DFT results

* aluminum arsenide (space group #216), sulfur on the arsenic sublattice at the Al-core 30° Shockley partial dislocation, Burgers vector 1/6⟨112⟩, line along ⟨110⟩, glide plane (111), core structure: glide set, with its core atoms paired along the line, one defect per 16.1 Å of line: r2SCAN distance from S to its nearest atom (at the core, charge +1) 2.40 Å, Löwdin charge of S (at the core, charge +1) -0.23 e, distance of its best site from the core's centre (charge +1) 3.0 Å, excess Voronoi volume of its best site in the clean core (charge +1) -1.0 %